Calculated properties

1. Ag2NaInI4 [P2/m], on the lattice of K2NaInI4: MVS calculated Eg 2.64 eV
2. rhombohedral Al₃As₅B₂ [R3m], biaxial ε∥ = +1.2%, (101̄0) plane: DFT (LDA) calculated Eg 0.51 eV
3. cubic RhTeY [F4̄3m]: r²SCAN0 calculated Eg 1.73 eV
4. monoclinic LaO₄Sr [Cm], biaxial ε∥ = +2.25%, (100) plane: HSEsol calculated Eg 0.00 eV
5. stannite Cu₂GeS₄Zn [I4̄2m], in the unit cell of Cu₂ZnSnS₄: DFT-r2SCAN calculated Eg 0.50 eV [observed: unstrained Cu2GeS4Zn (stannite, I-42m): band gap = 2.25 eV (300 K, direct)]
6. cubic Ca₃GeO₅ [P4̄3m], in the unit cell of Sr₃GeO₅: DFT-HSE06 calculated Eg 3.63 eV
7. cubic Cd₄LaY [F4̄3m]: HSEsol calculated Eg 0.00 eV
8. RbNaCd2P2 [P4mm]: DFT-HSE06 calculated Eg 0.83 eV
9. Mg2Cu2Al [Immm], on the lattice of Mg2Pd2Al: DFT-PBEsol calculated Eg 0.00 eV
10. monoclinic ordered Mg₀.₅Cd₀.₂₅Zn₀.₂₅O [Cm], biaxial ε∥ = +1%, (001) plane: DFT (LDA) calculated Eg 1.23 eV
11. rhombohedral ordered In₀.₆Al₀.₄P₀.₄Sb₀.₆ [R3m]: HSE03+SOC calculated Eg 0.00 eV
12. cubic GeV [P2₁3], in the unit cell of RuGe: HISS calculated Eg 0.00 eV
13. monoclinic HfS₄Se₂Sn₂ [Cm], biaxial ε∥ = +2.4%, (001) plane: r²SCAN+D3(BJ) calculated Eg 0.62 eV
14. tetragonal MgPt [P4/mmm]: HSEsol calculated Eg 0.00 eV
15. orthorhombic ordered SrRu₂SiAs₀.₅P₀.₅ [Amm2]: DFT-PBEsol (remark: doubtful: it relaxed to a cell whose proportions differ from the given one's by over 8%) calculated Eg 0.00 eV
16. Pb4CdSTe4 [R-3m]: r²SCAN+rVV10 calculated Eg 0.66 eV
17. trigonal AsGa₃P₂ [P3m1], biaxial ε∥ = -3%, (0001) plane: DFT-HSE06 calculated Eg 1.69 eV
18. tetragonal Hf₂InLi [P4/mmm]: DFT-PBEsol calculated Eg 0.00 eV
19. stibnite (S₃Sb₂) [Pnma]: HSE06+D3(BJ) calculated Eg 1.68 eV [observed: band gap = 1.7 eV (orthorhombic, 300 K)]
20. monoclinic Cs₂F₄O₂Os [C2/m]: DD-r²SCANH calculated Eg 5.65 eV
21. rhombohedral Ag₂Cl₆Hf [R3̄]: DFT (LDA) calculated Eg 2.82 eV
22. triclinic Cu₂S₃SeSnZn [P1], uniaxial [010] strain of -1%: DFT-HSE06 calculated Eg 1.20 eV
23. tetragonal Bi₂O₂Se [I4/mmm], under an applied pressure of 2.5 GPa: DFT-HSE06 calculated Eg 1.24 eV
24. hexagonal ordered W₀.₂₅Mo₀.₇₅Se₂ [P6̄m2]: HSE06+D3(BJ) calculated Eg 1.12 eV